First-principles data

Within HSE06-D3(BJ)//r2SCAN+rVV10, the etch step *Zr + *OH + HF(g) + HF(g) → *Zr-F + HF(g) + H2O(g) (HF turning OH into H2O, with a second HF as the proton's relay) on hydroxylated monoclinic ZrO2(001) with 7.5 bridging OH per nm² (periodic slab with a lateral area of 1.07 nm²) (remark: not checked against measurements; a better way to the gas may need less) is found to have an energy required to desorb both gaseous products of 1.83 eV.
Bi migration by the vacancy mechanism in ScAl [Pm-3m] (starting from Bi on Sc's site and a vacancy of Sc, whose lowest pair has Bi moved to Al's site) was studied in RPBE on r2SCAN geometries (remark: not checked against measurements; may not be converged with the cell's size; the host rearranges differently round the pair and the lone vacancy), where its solute–vacancy binding enthalpy at 0 K (positive when the pair is bound) equals 0.51 eV.
the gas-phase dissociative electron attachment e⁻ + La(NH2)(NMe2)2 → La(NMe2)2⁻ + NH2 was studied in r2SCAN-D4//ωB97X-D3(BJ) (remark: not checked against measurements), where its minimum energy thermochemically required for the reaction at 0 K equals 3.33 eV.
Within hybrid DFT (HSE06), a regular O atom (as a self-trapping site) near the interface of amorphous HfO2 on amorphous SiO2 (at a depth of 4.6 Å in amorphous HfO2 from interface 2, 2-fold coordinated by Hf) (remark: one site in one model; a metastable level; the glass itself may hold the carrier; this method missed its lab check) is found to have a Franck–Condon (vertical) transition level from charge +1 to 0, above E_v of a-HfO2 of 2.06 eV, a structural relaxation energy after vertical charging, q = +1 to q = 0 of 1.64 eV and a ΔQ (+1/0) of 5.3 amu^½ Å.
Within DFT (r2SCAN), manganese on an aluminum site at an antiphase domain boundary lying on (112) in NiAl (nickel monoaluminide) [Pm-3m, #221] (fault vector 1/2[11-1]) (remark: this method probably overstates the magnetism) is found to have a net atomic charge of Mn from Bader analysis, site nearest the fault plane of 0.34 e, a nearest-neighbour distance of Mn at the site closest to the fault plane of 2.474 Å, a Bader charge on Mn in the bulk-like region far from the fault of 0.60 e, a shortest bond length of Mn in the bulk-like region away from the fault of 2.514 Å and a V_rel (far from the fault) of 1.2 Å³.
Within optB88-vdW//rev-vdW-DF2, the dissociation of adsorbed CH3C(O)CHC(CH2)O into adsorbed CH2C(O)CHC(CH2)O and H on Ir(100) (remark: the same calculation in rev-vdW-DF2 missed its lab check) is found to have an E_TS − E_IS, with the adsorbed reactant as initial state of 0.65 eV.
Within r2SCAN ΔSCF, a Zn atom (neighbours O at 1.94, 1.98, 2.01 and 2.10 Å; nearest metal Ga at 2.90 Å; 2.41 Å from the defect) at interstitial H (charge +1; as a hydroxyl; nearest metals Zn at 2.4 Å, In at 2.7 Å, In at 2.8 Å, Zn at 2.9 Å and Ga at 3.2 Å) in In-Ga-Zn oxide (amorphous, 1:4:1 metal atomic ratio) (remark: not checked against measurements; a learned potential made the glass; without the cell's charged background, about 0.2 eV higher per unit of positive charge) is found to have a zinc 2p core-level binding energy minus its mean value in the film without defects of 0.58 eV.
Within hybrid DFT (HSE06), the point defect P_i in InP (indium phosphide) (net spin moment: 0 μB for charge +3, 1 μB for charge +2) (remark: one charge is never the lowest (negative U); such energies were too low in their lab check) is found to have a vertical transition energy for radiative electron capture, initial charge state +3 of 0.37 eV and a vertical hole photoionization energy of the defect in charge state +3 of 0.98 eV.
Within harmonic transition-state theory on RPBE//rev-vdW-DF2, the reaction Rh(MeCp)(chd)* + O* → Rh(cyclo[C(CH2)CHCHCHCH])(chd)* + OH* on Rh(111) precovered with 7.6 O per nm² (1.57 nm² cell, chd: 1,3-cyclohexadiene) (remark: includes a transfer of charge that depends on the cell, and is probably overstated; the layer has a lower arrangement that the search missed; the layer rearranges into a higher form than its reference, and a lower one may exist; the search may have missed a lower arrangement of the layer; may be too fast, as any rise to the separated fragments isn't counted) is found to have a log10 k_fwd (s⁻¹ per site, unit coverages) at 200 °C of -3.6, a log10 k_fwd (s⁻¹ per site, unit coverages) at 300 °C of -0.8 and a log10 k_fwd (s⁻¹ per site, unit coverages) at 400 °C of 1.1.
Within rev-vdW-DF2, CH2 adsorbed on Al/Sc-terminated Al3Sc(111) precovered with 8.6 CH3 per nm² (1.16 nm² cell) (remark: this method missed its lab check on clean surfaces) is found to have an E_f (vs. CH4(g), H2(g)) of 1.22 eV and a change in adsorption energy relative to the clean surface (positive = weaker binding) of 0.82 eV.
The band of the symmetric Hf-O stretch of O bonded to two Hf (mixed with the symmetric Hf-O stretch of OH bonded to two Hf; one mode per cell) at the reacting site after the step Hf-O-H* + HfCl4 → Hf-O-HfCl3* + HCl (earlier: HfCl4 binds at O-H and loses Cl as HCl, then H2O replaces the grafted group's Cl with OH, releasing HCl (three times)) on α-cristobalite SiO2(101) with a single-silanol density of 4.9 nm⁻² (lateral cell size 1.6 nm²) was studied in DFT-PBEsol (remark: not checked against measurements; the product may have lower forms; less sure, as it couples to atoms that were held), where its IR intensity per cell with the field normal to the surface equals 10 km/mol.
Within ωB97M-V/SMD//B3LYP-D4 with no outer waters, the aqueous [As(C2O4)2(OH)2]⁻ ion (octahedral, singlet, ligand bound by 4 carboxyl O; ligand, in any protonation state: oxalate) is found to have a q_IAO(As) of 2.12 e, a mean intrinsic atomic orbital charge per oxalate ligand of -1.15 e, a mean partial charge per coordinated hydroxide in the intrinsic atomic orbital basis of -0.41 e and a most positive IAO partial charge among the hydrogen atoms of 0.425 e.
The B_Ga–Be_i complex in GaN (gallium nitride) (charge 0, C1 but nearly Cs symmetry, atom: the defect's B, with 3 N and 1 Be as neighbours) was studied in DFT (r2SCAN), where its Einstein frequency along the stiffest axis (all other atoms fixed) equals 974 1/cm, its middle principal Einstein frequency of the atom with the rest of the lattice held fixed equals 830 1/cm and its Einstein wavenumber along the softest principal axis (all other atoms fixed) equals 628 1/cm.
Within LAK on r2SCAN geometries, a Ga atom (bonded to 4 O; 3.46 Å from the defect) at an O vacancy holding one H (charge -1; as H on metal; the missing O was bonded to 1 In and 2 Ga; nearest metals Ga at 1.7 Å, In at 2.0 Å, Ga at 3.0 Å, Ga at 3.5 Å and Ga at 3.5 Å) in amorphous In-Ga-O with In:Ga = 1:1 (remark: such values missed their lab check; a learned potential made the glass; it may ionize in a larger cell; metals trap two of the electrons, and in HSE06 such forms are almost never as stable as charge +1; includes a lasting rearrangement of the glass) is found to have a NQCC C_Q for Ga-71 of -21.3 MHz.
A knocked-on arsenic atom in InGaAs2 (CuAu-ordered ZB, knock-on atom with 2 Ga and 2 In neighbours, 144-atom box at 0 K, recoil direction [0.53 -1 -0.79], 57° off the nearest bond, undeflected path passing 1.5 Å from the In atom 4.7 Å ahead, single 11.9 eV recoil run) was studied in PBEsol on r2SCAN geometries (remark: not checked against measurements), where its stored energy of the relaxed damage equals 5.21 eV.
Fe on B's site in cubic BAs [F-43m] (net spin 5 μB at charge 0 and 4 μB at charge -1) was studied in HISS (remark: the spin is unsure; such values missed their lab check), where its vertical transition energy for radiative electron capture, initial charge state 0 equals 1.59 eV, its Franck-Condon photoionization energy for electron release from charge -1 equals 1.66 eV, its photon energy of vertical emission on hole capture at charge -1, if radiative equals 0.49 eV and its vertical hole photoionization energy of the defect in charge state 0 equals 0.56 eV.